DFT results

| formula | case | method | remark | result |
|---|---|---|---|---|
| o-ZrO2 (Pca2₁, polar) | (111) thin film under 0% biaxial strain | LDA | not checked against measurements | average clamped static dielectric constant 24.5; εzz^S (static, z along the film normal) 24.6; ⟨ε∞⟩ 5.50; static relative permittivity εr along the long axis a at constant strain 21.3; static dielectric constant along b at fixed strain 26.8; static dielectric constant along the polar c axis at fixed strain 25.5 |
| OH adsorbed on β-Si3N4(0001) with 6.0 F and 6.0 NH per nm² | coverage 0.67 per nm², intact | rev-vdW-DF2//r2SCAN+rVV10 | not checked against measurements; the gap nearly closes, so it's sensitive to the cell and method; a bond of the surface opens | electronic adsorption energy ΔE_ads, exothermic negative -1.15 eV |
| clean TiN(100) slab | surface N atom (bonded to 5 Ti, and to Mo of the adsorbate; level with the adsorbate-free surface's top heavy atom) beside intact adsorbed MoF6, adsorbed at a surface density of 0.86 × 10¹⁴ per cm² | r2SCAN on r2SCAN+rVV10 geometries | - | ground-state q_Bader(N) -1.71 e; QTAIM charge of N in the presence of the core hole, including the hole's charge -1.45 e |
| amorphous In2O3 | O atom (bonded to 3 In; 3.96 Å from the defect) at interstitial H (charge -1; as a hydroxyl; nearest metals In at 2.6 Å, In at 2.7 Å, In at 3.0 Å, In at 3.1 Å and In at 3.2 Å) | HSE06 on r2SCAN geometries | such values missed their lab check; a learned potential made the glass; it may ionize in a larger cell; metals trap two of the electrons, and in HSE06 such forms are almost never as stable as charge +1; includes a lasting rearrangement of the glass | ¹⁷O quadrupolar coupling constant C_Q 5.79 MHz |